According to a mean-field microkinetic model on optB88-vdW//rev-vdW-DF2 (worse than guessing on published processes), thermal ALD of Mo on Mo(110) using Mo(CH₂CHCHCH₂)₃ and HCOOH (doses: 10 Pa for 2 s then 100 Pa for 10 s, with 5 s purges) (remark: this model missed its lab check; the precursor already loosens a ligand as it lands; the model has no sink for the precursor's carbon, so any that stays limits growth; saturation is unsure, as dense layers rebuild the surface; no growth of Mo, with solid MoO2 favoured; that may be false, as this functional puts deposition too far uphill) has a net Mo deposition per ALD cycle at 100 °C of 0.00 atoms/nm².